DFT results

formula; case; functional; electron affinity (EA) [eV]
4H-Ba0.5Sr0.5MnO3(10-11); terminated by BaO2 (out of BaO3), with Sr beneath, from the bulk band edges; hybrid DFT (HSE06); 2.0